| Compound | Symmetry | Case | Theory | Surface energy [J/m2] |
|---|---|---|---|---|
| Ti4ON3(100) | Pm-3m | - | r²SCAN | 1.40 |
| MoCo3 | P-6m2 | (11-21) surface | r²SCAN | 2.13 |